First-principles data

[r²SCAN] ordered PbHf0.5Ti0.5O3 in R3m, No. 160 (remark: doubtful: it includes the strain energy of another functional's geometry): structural energy difference relative to the Pmm2 form = 1.95 meV per atom
[HSE06@PBE] InGaAl2O6 in R3, -3.6% biaxial strain in the (10-10) plane: calculated E_g^dir = 5.295 eV
[PBEsol] LaY2LuO6 in Pm, No. 6, +2.25% [001]/[010] shear strain: energy difference ΔE with respect to the unstrained lattice = 1.121 meV per atom, shear stress component = 1.163 GPa
[vdW-DF] MnFe2Co4Ni5 in Pmmm, No. 47, ε_[001] = +2.4%, uniaxial: DOS within ~0.4 eV of E_F = 1.009 states/eV per atom, spin polarization ratio near the Fermi energy = -22.88 %, max. atomic spin moment m_s = 2.751 μ_B
[PET-OMat-S (machine-learned potential)] Pt6GeSi2 in P-6, No. 174: volume = 15 Å^3/atom
[PBE] hcp Os: DOS within ~0.2 eV of E_F = 0.614 states/eV per atom, average Fermi velocity = 7.735 10⁵ m/s
[PBEsol] AlB2P2As in P3m1: DOS within ~0.2 eV of E_F = 0.226 states/eV per atom
[PET-OMat-S (machine-learned potential)] LaBi2ScO6 in R3, No. 146: C44 = 37.60 GPa, ν (Hill average) = 0.365, speed of sound (longitudinal, polycrystalline) = 3.860 km/s, polycrystalline shear wave velocity = 1.778 km/s, Debye temperature derived from elastic moduli = 237.1 K
[PBEsol] FeB in Pnma, +2% biaxial strain in the (010) plane: net spin moment = 0.6 μ_B/atom [observed: unstrained FeB (FeB type, Pnma): saturation moment per atom = 0.56 μB (bulk magnetic measurements)]
[PBE] Au3PdSn4 in P2/m, +2% uniaxial strain along [100]: DOS within ~0.2 eV of E_F = 0.337 states/eV per atom, energy difference ΔE with respect to the unstrained lattice = 2.554 meV per atom, uniaxial tensile stress (negative in compression) = 1.753 GPa
[PBE] zinc-blende Si0.5Ge0.5 (remark: doubtful: it includes the strain energy of another functional's geometry): E_form = 0.0 eV atom⁻¹
[HSE06] RbLiPb2Cl6 in P4/mmm: calculated electronic band gap = 2.3 eV
[PBE] CaPbSn2O6 in P4/mmm, No. 123: calculated E_g^dir = 2.391 eV
[optB88-vdW] ZnSiN2 in R3m, No. 160, -1% (0001) biaxial strain: energy difference ΔE with respect to the unstrained lattice = 2.460 meV per atom, mean in-plane stress σ_∥ (positive = tensile) = -3.860 GPa
[revPBE] AlN in P63/mmc, No. 194, starting from the NiAs-type structure: calculated electronic band gap = 4.8 eV [observed: AlN (wurtzite, P63mc): band gap = 6.28 eV (300 K)]
[PBE] SnGeTe2 in Cm (remark: without LO-TO splitting): top zone-centre optical mode = 153 1/cm
[PBEsol] NaCl-type LaTe: DOS within ~0.2 eV of E_F = 0.672 states/eV per atom, average Fermi velocity = 6.647 10⁵ m/s, G_H = 23.51 GPa, VRH-averaged elastic modulus E = 62.67 GPa, C11 = 162.2 GPa, C12 = 12.57 GPa
[LDA] Ca4SiIBr3 in P-43m, No. 215: E_form = -1.4 eV atom⁻¹
[PET-MAD-S 1.6 (machine-learned potential)] WRuN2 in P3m1, No. 156: volume = 10 Å^3/atom
[MACE-MPA-0 (machine-learned potential)] CoCuAl2 in R3m, No. 160: G_H = 45.50 GPa, VRH-averaged elastic modulus E = 121.6 GPa, C11 = 182.0 GPa, C12 = 104.3 GPa, C13 = 81.46 GPa, C33 = 216.6 GPa
[PBE] PbBi in P-6m2, No. 187: volume = 32 Å^3/atom
[PET-OMat-S (machine-learned potential)] Eu6CdIn in P-6m2, No. 187: volume = 35 Å^3/atom
[optB88-vdW] In2GaP3 in P3m1, No. 156: calculated E_g^dir = 0.599 eV
[SevenNet-0 (machine-learned potential)] ordered MgS0.5Te0.5 in P3m1, No. 156, +1% (0001) biaxial strain: volume = 29 Å^3/atom